{"compound": "ZrSnO4", "space_group": "I-4m2, no. 119", "method": "r²SCAN", "lowest zone-center optical phonon frequency (negative if imaginary) [cm⁻¹]": 146.1, "mean phonon thermal conductivity κ_ph at a temperature of 300 K [W/(m·K)]": 19.58, "κ_ph(300 K) perpendicular to the c axis [W/(m·K)]": 23.38, "phonon thermal conductivity along the c-axis at 300 K [W/(m·K)]": 11.98, "mean κ_lat of the monoisotopic crystal at T = 300 K [W/(m·K)]": 19.92}